PdCoNi2Si8 (space group R-3m), at p = 6 GPa | r²SCAN-L | electronic density of states near the Fermi level (within about 0.4 eV) 0.222 states/eV per atom
InGa5N5As (space group P3m1) | HSE06 | electronic density of states near the Fermi level (within about 0.4 eV) 0.072 states/eV per atom
CeNF (space group R-3m) | r2SCAN | C13 94.70 GPa | C33 201.9 GPa | C44 70.67 GPa | isotropic Poisson ratio (VRH) 0.299 | longitudinal wave speed cL in a polycrystal 5.752 km s⁻¹ | polycrystalline transverse sound velocity 3.079 km s⁻¹
NbMoSe4 (space group P-3m1) | r²SCAN+D3(BJ) | electronic density of states near the Fermi level (within about 0.4 eV) 0.380 states/eV per atom